Computed values

Crystal; Case; Method; Remark; Result
gas-phase abstraction reaction of H atoms with Sn(CH₃)₄ to give Sn(CH₂)(CH₃)₃ and H₂; -; PBE0-D3(BJ)//ωB97X-D3(BJ); the same calculation in ωB97M-V missed its lab check on activation energies; ΔH‡ (298 K, doublet path, vs. separated reactants) 26.8 kJ/mol
gas-phase protolysis MoH2Cp2 + CH3CH(CH3)OH → MoH(CH3CH(CH3)O)Cp2 + H2; -; r2SCAN-D4//ωB97X-D3(BJ); the same calculation in ωB97M-V missed its lab check on activation energies; activation enthalpy ΔH‡ at 298 K for the singlet pathway from isolated reactants 200.1 kJ/mol
the gas-phase protolysis WO(NH2)2F2 + NH3 → WO(NH2)3F + HF; -; PBE0-D3(BJ)//ωB97X-D3(BJ); "the same calculation in ωB97M-V missed its lab check on activation energies; the saddle lies below the separated products"; activation enthalpy ΔH‡ at 298 K for the singlet pathway from isolated reactants 27.3 kJ/mol
the gas-phase oxidative addition Ir(C2H4)(acac) + CH3OH → IrH(C2H4)(CH3O)(acac); acac: acetylacetonate; PW6B95-D3(BJ)//ωB97X-D3(BJ); the same calculation in ωB97M-V missed its lab check on activation energies; activation enthalpy ΔH‡ at 298 K for the singlet pathway from isolated reactants -48.1 kJ/mol
abstraction reaction SnCl₂ + GeH₃ → SnCl + GeH₃Cl in the gas phase; -; PBE0-D3(BJ)//ωB97X-D3(BJ); "the same calculation in ωB97M-V missed its lab check on activation energies; the saddle lies below the separated products"; ΔH‡ (298 K, doublet path, vs. separated reactants) -20.4 kJ/mol
gas-phase silyl group transfer between GeH₄ and Si₂Cl₆ producing GeH₃SiCl₃ and SiHCl₃; -; CCSD(T)//ωB97X-D3(BJ); "not checked against measurements; its basis overbinds saddles with such heavy atoms, so the barrier is probably too low"; activation enthalpy ΔH‡ at 298 K for the singlet pathway from isolated reactants 282.3 kJ/mol
gas-phase reaction SiF₃I + HI → SiF₂I₂ + HF; -; PW6B95-D3(BJ)//ωB97X-D3(BJ); the same calculation in ωB97M-V missed its lab check on activation energies; activation enthalpy ΔH‡ at 298 K for the singlet pathway from isolated reactants 169.0 kJ/mol
gas-phase ligand exchange PtH(MeCp)(CH3)2 + BH3 → PtH2(MeCp)(CH3) + BH2CH3; -; ωB97M-V//ωB97X-D3(BJ); "not checked against measurements; a lower saddle may exist"; activation enthalpy ΔH‡ at 298 K for the singlet pathway from isolated reactants 68.5 kJ/mol
vapor-phase Si₂H₆ addition to VOCl₃ producing V(SiH₃O)(SiH₃)Cl₃; -; CCSD(T)//ωB97X-D3(BJ); "not checked against measurements; its basis overbinds saddles with such heavy atoms, so the barrier is probably too low"; activation enthalpy ΔH‡ at 298 K for the singlet pathway from isolated reactants 118.2 kJ/mol
the gas-phase protolysis Nb((CH3)3CN)(N(CH3)2)3 + CH3OH → Nb((CH3)3CN)(N(CH3)2)2(CH3O) + HN(CH3)2; -; PW6B95-D3(BJ)//ωB97X-D3(BJ); the same calculation in ωB97M-V missed its lab check on activation energies; activation enthalpy ΔH‡ at 298 K for the singlet pathway from isolated reactants -19.2 kJ/mol
the gas-phase protolysis WCl2I3 + HI → WClI4 + HCl; -; r2SCAN-D4//ωB97X-D3(BJ); "the same calculation in ωB97M-V missed its lab check on activation energies; strong spin-orbit coupling is left out"; ΔH‡ (298 K, doublet path, vs. separated reactants) 13.4 kJ/mol
gas-phase abstraction Co(Me-amd)2 + OH → Co(CH3NC(CH2)NCH3)(Me-amd) + H2O; Me-amd: N,N'-dimethylacetamidinate; r2SCAN-D4//ωB97X-D3(BJ); the same calculation in ωB97M-V missed its lab check on activation energies; activation enthalpy at 298 K (from separated reactants, quintet path) -70.7 kJ/mol